Task: estimate the MACE-MPA-0 (machine-learned potential) result for ordered KCaAs0.5P0.5 (P4mm).
Answer: mixing enthalpy with respect to P4/nmm KCaAs and P4/nmm KCaP 6.105 meV per atom